First-principles data

* uncovered (0001) face of cobalt, surface Co atom (bonded to 9 Co, and to Cl and Mo of the adsorbate; 0.2 Å above the adsorbate-free surface's top heavy atom) beside reacted MoOCl4 (split into Cl2MoO (on Co) and 2 × Cl (on Co)), adsorbate coverage of 1.19 per nm²: r2SCAN+rVV10 (remark: other products may be lower) shortest Co–Co bond 2.46 Å, maximum Co–Co bond length 2.54 Å, d(Co–Cl_ads) 2.38 Å, d(Co–Mo_ads) 2.74 Å